Simulation summary

(111)-oriented bcc wolfram surface, 7.3 Å slab; MACE-MPA-0 (machine-learned potential); surface energy: 3.95 J/m²; vs experiment: W (Im-3m): mean surface energy 3 J/m²
WSSe (space group P-6m2), neutral W vacancy (next to 6 S), 24-atom cell; rev-vdW-DF2 (remark: doubtful: the moment doesn't fit the electron count, so bands are partly filled on this k-mesh); net spin moment of the cell: 0.724 μB; largest spin moment on one atom: 0.110 μB
monoclinic PdTiMoSe6 (space group Cm, monoclinic), 2D slab, 2 ML; PBE+D3(BJ); density of states within about 0.2 eV of the Fermi level: 0.217 states/eV per atom
hexagonal SiSn (space group P63mc, hexagonal); DFT (PBEsol); formation energy: 0.15 eV per atom